First-principles data

According to PBEsol + transition-state theory with r²SCAN vibrations, ZrSi (space group Cmcm) (stoichiometric crystal) (remark: the same calculation in r2SCAN missed its lab check on diffusion in compounds; a lower path may exist) has an Ea of the net-transport (non-tracer) diffusivity of Zr along b at 300 °C of 7.20 eV, a log10 of the mass-transport (non-tracer) diffusion coefficient of Zr along the b axis in cm²/s at 100 °C of -95.7, a log10 of the mass-transport (non-tracer) diffusion coefficient of Zr along the b axis in cm²/s at 300 °C of -61.8 and a log10 of the mass-transport (non-tracer) diffusion coefficient of Zr along the b axis in cm²/s at 400 °C of -52.4.

According to B3LYP-D4/C-PCM, the fourth intermediate in the aqueous cleavage of the Si-N bond of Si(NH2)2F-N(SiH3)2 (a cluster model of silicon nitride) by water (helped by H3PO4) (3 further explicit waters, etchant at 1 mol/L, associative path; at this point: adduct) has a Si(central)–N(leaving) bond length of 1.800 angstrom.

At the LAK on r²SCAN geometries level, a Zn atom (bonded to 4 O at 1.94 to 2.09 Å) in amorphous oxide with a metal composition of In:Ga:Zn = 1:1:2 (defect-free quenched configuration #6) (remark: such values missed their lab check; a learned potential made the glass; the sign means little, as η is near 1) shows a ⁶⁷Zn NQCC (C_Q) of -9.3 MHz.

According to DFT (r2SCAN), an O atom (bonded to 1 In and 3 Zn; 3.73 Å from the defect) at an O vacancy holding two H (charge +2; as one H on metal and a hydroxyl; the missing O was bonded to 2 Ga and 1 Zn; nearest metals Ga at 1.7 Å, Zn at 1.9 Å, Ga at 2.5 Å, Ga at 3.1 Å and In at 3.5 Å) in amorphous oxide with a metal composition of In:Ga:Zn = 1:3:2 (remark: such values missed their lab check; a learned potential made the glass) has a ¹⁷O C_Q of 2.42 MHz and an EFG asymmetry parameter η of 0.36.

At the r²SCAN-D4/SMD//B3LYP-D4 with 12 explicit outer waters level, the anation of [Ce(H2O)8]³⁺ by C2H4NO2⁻ in aqueous medium to yield [Ce(C2H4NO2)(H2O)7]²⁺ and H2O (ligand, in any protonation state: glycinate) (remark: the same calculation in ωB97M-V/SMD missed its lab check; the method's mean absolute error on like measurements is 1.9 log units; Ce's f orbital was held fixed, which can move it by several kJ/mol) shows a log K for binding at 25 °C of 5.7.

According to transition-state theory on optB88-vdW//r²SCAN+rVV10, (1-ethyl-1,4-cyclohexadiene)(ethylbenzene)ruthenium adsorbed on a full inhibitor layer of acetic acid (bound by AcOH + NH2* → C2H3O2* + NH3; 4.3 per nm²), less one molecule per cell, on a-Si3N4 slab terminated by NH2 (4.3 nm⁻²) and NH (4.3 nm⁻²) (1.16 nm² of surface per supercell) (remark: not checked against measurements; crowded by its periodic images; one patch of a glass that a learned potential made; the slab has a lower form; with estimated vibrations) has a kB T² d ln k_des/dT for molecular desorption at 250 °C of 1.18 eV, a log10(k_des/s⁻¹) for molecular desorption at 150 °C of 5.0, a log10(k_des/s⁻¹) for molecular desorption at 250 °C of 7.7 and a log10(k_des/s⁻¹) for molecular desorption at 350 °C of 9.5.

According to r²SCAN+rVV10, HBr/GaN(0001) with NH2 and NH3 on the top-layer Ga atoms in a 3:1 ratio (coverage 0.95 per nm², reacted: split into Br (unbound) and H (on N), 1 Br-H bond opened) (remark: not checked against measurements; the slab has an unscreened polarization field) has an adsorption energy with surface reaction, referenced to the gas-phase molecule (exothermic negative) of -1.34 eV.

At the r²SCAN molecular dynamics level, the recoil ejection of F from the surface of bare p(2×2) buckled-dimer (100) surface of silicon modified by adding 8.5 fluorine atoms per square nanometer (outward normal impulse on an outermost fluorine atom bound to 1 surface silicon atom, recoil energy 6.833 eV, one trajectory in a 1.18 nm² simulation cell at 0 K) shows a restoring force F acting on the recoiling F atom at 6.78 fs of 4.21 eV/Å, a restoring force F acting on the recoiling F atom at 15.08 fs of 3.23 eV/Å, a restoring force F acting on the recoiling F atom at 25.89 fs of 1.88 eV/Å, a restoring force F acting on the recoiling F atom at 37.49 fs of 1.07 eV/Å, a restoring force F acting on the recoiling F atom at 54.84 fs of 0.44 eV/Å and a restoring force F acting on the recoiling F atom at 74.4 fs of 0.17 eV/Å.